First-principles data

Na₂Ca₂N in #164, spin-orbit: if heavy by DFT-r2SCAN -> phonon-limited resistivity along the most conductive direction at room temperature 4.33 uOhm cm, ratio of the resistivity along the least conductive direction to that along the most conductive 354.64, r2SCAN Ziman electron-phonon resistivity at 77 K, SOC-corrected where applicable 1.06 uOhm cm, r2SCAN phonon-limited temperature coefficient of resistivity α at room temperature with any correction for spin-orbit coupling 0.368 % per K, Drude momentum relaxation time of electrons at room temperature in r2SCAN, with any spin-orbit coupling correction included 45.9 fs, bare plasma frequency from the r2SCAN functional, after any correction for spin-orbit effects 4.05 eV
MgCu₂Ge in #194 by DFT-r2SCAN -> phonon-limited resistivity along the most conductive direction at room temperature 14.85 uOhm cm
Fe2Pd in I4/mmm by DFT-PBEsol -> phonon-limited resistivity along the most conductive direction at room temperature 4.24 uOhm cm, mean spin polarisation of the phonon-limited current 94 %, magnitude of the average transport spin polarization (electron–phonon scattering only) 94 %, phonon-limited current spin polarization P, maximized over direction 95 %
Mo₂RuAl₄B₂ in #65, spin-orbit: if heavy by DFT-r2SCAN -> phonon-limited resistivity along the most conductive direction at room temperature 19.54 uOhm cm, ratio of the resistivity along the least conductive direction to that along the most conductive 9.24, r2SCAN Ziman electron-phonon resistivity at 77 K, SOC-corrected where applicable 3.14 uOhm cm, r2SCAN phonon-limited temperature coefficient of resistivity α at room temperature with any correction for spin-orbit coupling 0.430 % per K, Drude momentum relaxation time of electrons at room temperature in r2SCAN, with any spin-orbit coupling correction included 20.6 fs, bare plasma frequency from the r2SCAN functional, after any correction for spin-orbit effects 2.59 eV